formula  space group  method  result
MnSn₂O₆ (manganese tin oxide)  P4₂/mnm  r2SCAN+U shifted to the HSE06 gap  computed onset energy in excess of the band gap E_g 0.94 eV; direct absorption edge (α = 10 μm⁻¹) 3.84 eV; linear absorption coefficient (direct transitions, 589 nm) 0.00 per μm; maximum theoretical PV efficiency for a 0.5-micrometer-thick absorber (direct absorption only) 1.7 %
intermetallic NbMn₄Ga  F-43m  r2SCAN  shear modulus μ 75.2 GPa; modulus of elasticity 185 GPa; lateral contraction ratio ν 0.23; density ρ 7.86 g cm⁻³; bulk modulus −V(∂P/∂V) 116 GPa; universal anisotropy index (5G_V/G_R + K_V/K_R − 6) 0.11
LiPd3Al  Cmcm  r2SCAN  absorptive part of the interband relative permittivity at 0.5 eV 27; absorptive part of the interband relative permittivity at 0.75 eV 31; absorptive part of the interband relative permittivity at 1 eV 31; absorptive part of the interband relative permittivity at 1.25 eV 23; absorptive part of the interband relative permittivity at 1.5 eV 18; absorptive part of the interband relative permittivity at 2 eV 12
LaTiNbGe2  I-4m2  r2SCAN  density of states at the Fermi energy 0.57 per eV per atom